| Formula | Space group | Method | Mean separation ⟨d⟩ between germanium and its 4 closest neighbors [Å] |
|---|---|---|---|
| monoclinic SnGe4Si | Cm | r2SCAN meta-GGA | 2.488 |